First-principles data

1. CdBr2 (P63mc): rVV10 directional harmonic mean hole mass ⟨1/m_h*⟩⁻¹ 3.106 m_e
2. ZrMgSe₂ (#194): r²SCAN+D3(BJ)+SOC (remark: doubtful) directional harmonic mean hole mass ⟨1/m_h*⟩⁻¹ 0.367 m_e
3. PbAuNaSe₂ (#13): DFT (PBEsol) directional harmonic mean hole mass ⟨1/m_h*⟩⁻¹ 0.461 m_e
4. Al5Ga3Ge4O20 (P1): PBEsol+D3(BJ) directional harmonic mean hole mass ⟨1/m_h*⟩⁻¹ 2.848 m_e
5. Ge₂BiSb₃Te₈ (#6): optB88-vdW directional harmonic mean hole mass ⟨1/m_h*⟩⁻¹ 0.104 m_e
6. Bi₆Se₂S₄Te₃ (#8): DFT-LDA directional harmonic mean hole mass ⟨1/m_h*⟩⁻¹ 1.043 m_e
7. Mg₄SiGeO₈ (#216): r2SCAN meta-GGA directional harmonic mean hole mass ⟨1/m_h*⟩⁻¹ 2.122 m_e, formation energy referenced to the Fd3̄m phases of Mg₂SiO₄ and Mg₂GeO₄ 4.913 meV per atom
8. MgBrAt (C2/m): DFT-LDA (remark: doubtful) directional harmonic mean hole mass ⟨1/m_h*⟩⁻¹ 0.638 m_e
9. BiCs₃Te₃ (#160): HSE06 hybrid DFT directional harmonic mean hole mass ⟨1/m_h*⟩⁻¹ 1.411 m_e
10. GaInLa₂O₆ (#12): r2SCAN meta-GGA (remark: doubtful) directional harmonic mean hole mass ⟨1/m_h*⟩⁻¹ 1.660 m_e
11. MnCa₂Br₆ (#12), nanosheet, 2 layers: SCAN (remark: doubtful) directional harmonic mean hole mass ⟨1/m_h*⟩⁻¹ 1.050 m_e
12. Ga2Ti2O7 (P21/c): WC directional harmonic mean hole mass ⟨1/m_h*⟩⁻¹ 1.666 m_e
13. Ga₆In₂Se₇S (#8): rVV10 (remark: doubtful: the gap is so narrow that the bands may be inverted) directional harmonic mean hole mass ⟨1/m_h*⟩⁻¹ 0.088 m_e
14. MgB2S4 (I4/m): r²SCAN+D3(BJ)-ATM directional harmonic mean hole mass ⟨1/m_h*⟩⁻¹ 0.664 m_e
15. BaPbO2 (Pmc21): rSCAN (remark: doubtful) directional harmonic mean hole mass ⟨1/m_h*⟩⁻¹ 0.522 m_e
16. Cd4S2TeSe (I-4): vdW-DF3-opt2 directional harmonic mean hole mass ⟨1/m_h*⟩⁻¹ 0.177 m_e
17. Mg2AgGaSeS3 (Cm): DFT (PBEsol) (remark: doubtful) directional harmonic mean hole mass ⟨1/m_h*⟩⁻¹ 0.635 m_e
18. BiNa₄Rb₈As₃ (#44): r2SCAN meta-GGA (remark: doubtful) directional harmonic mean hole mass ⟨1/m_h*⟩⁻¹ 0.676 m_e
19. BaCa4Te5 (C2/m): DFT (PBEsol) directional harmonic mean hole mass ⟨1/m_h*⟩⁻¹ 0.319 m_e
20. Zn₄Mg₂Se₄TeS (#8): r2SCAN meta-GGA directional harmonic mean hole mass ⟨1/m_h*⟩⁻¹ 0.419 m_e, median ħω of optical transitions 5.977 eV, formation energy referenced to the Imm2 phases of MgZn₂Se₂Te and MgZn₂Se₂S 9.574 meV per atom
21. ordered Zn₀.₅Cd₀.₅N₆ (#1): r2SCAN meta-GGA (remark: doubtful) directional harmonic mean hole mass ⟨1/m_h*⟩⁻¹ 3.164 m_e
22. Al2B4SbPAs4 (Cm): r2SCAN meta-GGA directional harmonic mean hole mass ⟨1/m_h*⟩⁻¹ 0.243 m_e, G_H 80.21 GPa, VRH Young's modulus 191.9 GPa, ω_max(Γ) of the simulation cell 646.7 cm⁻¹, formation energy referenced to the Imm2 phases of AlB₂PAs₂ and AlB₂SbAs₂ 17.37 meV per atom, Poisson's ratio ν_H in the Hill approximation 0.196
23. ZnHfO3 (R-3): HSE06 hybrid DFT (remark: doubtful) directional harmonic mean hole mass ⟨1/m_h*⟩⁻¹ 1.509 m_e
24. HgZn2S3 (R3m): DFT-LDA directional harmonic mean hole mass ⟨1/m_h*⟩⁻¹ 0.247 m_e